Simulation summary

| formula | symmetry | system | theory | remark | result |
|---|---|---|---|---|---|
| η2-CuAl | - | Ag(Cu) (site 3 of 3), on 1 of 15 sublattice sites | LDA | - | substitution energy E_sub 0.59 eV |
| tetragonal ordered Sn0.5Ge0.5Te | P4/mmm, tetragonal | (110) slab, 9.1 Å thick layer | LDA | doubtful | work function φ 4.23 eV |
| monoclinic Cd2P3Cl | C2/c, monoclinic | (001) slab, 11.3 Å thick layer | PBE | - | surface formation energy 0.62 J m⁻² |
| tetragonal sodium zinc antimonide NaZnSb | P4/nmm, tetragonal | - | LDA (VWN) | - | density of states N(E) averaged over approximately E_F ± 0.2 eV 0.133 states/eV per atom |
| rhombohedral ordered NaSbSe1.75S0.25 | R3m, rhombohedral | - | BLYP | doubtful: it includes the strain energy of another functional's geometry | ΔH_f -0.61 eV atom⁻¹ |
| Nb3C2I | P-3m1 | W substituting for Nb (3-fold site), 16.7% W | PBE | - | density of states N(E) averaged over approximately E_F ± 0.4 eV 0.503 states/eV per atom |
| rock salt VO | - | Mo(V), on 1 of 16 sublattice sites | r²SCAN | - | density of states N(E) averaged over approximately E_F ± 0.4 eV 0.117 states/eV per atom; spin polarization near the Fermi level -52.02 %; total spin magnetic moment of the cell 0.994 Bohr magnetons; largest on-site spin moment 2.433 Bohr magnetons |
| orthorhombic Pd-Au compound PdAu2 | Cmcm, orthorhombic | (001) slab, 6.2 Å thick layer | PBE | doubtful | density of states N(E) averaged over approximately E_F ± 0.2 eV 0.490 states/eV per atom |
| Hf2P2S | P-3m1 | (10-11) surface, 6.2 Å film | WC | - | valence band maximum below the vacuum level 3.80 eV |
| orthorhombic Au-Cu-Sn compound AuCuSn8 | C222, orthorhombic | (100) slab, 10.0 Å thick layer | PBE | - | surface formation energy 0.49 J m⁻² |
| hafnium niobium sulfide Hf3NbS8 | - | isolated sheet | PET-MAD-S 1.6 (machine-learned potential) | doubtful: the cell and its end members may not have kept one structure | mixing energy relative to isostructural HfS2 and NbS2 sheets 11.37 meV atom⁻¹ |
| Ag3In | - | (10-10) film, about 8 Å thick | PBEsol | - | work function φ 4.31 eV |